Compound  Case  Functional  Remark  Ta 4f7/2 CLS relative to the substrate component [eV]
bare θ-TaN(0001), ending in Ta  surface Ta atom (bonded to 3 N, and to 2 C, O and Mo of the adsorbate; level with the adsorbate-free surface's top heavy atom) beside reacted Mo(CO)6 (split into C5MoO5 (on Ta) and CO (on Ta)), adsorbed at a surface density of 1.12 × 10¹⁴ per cm²  PBEsol ΔSCF on r2SCAN+rVV10 geometries  its lab check passed, but had no case like this; the surface is metastable, as it has a lower form; other products may be lower  -0.13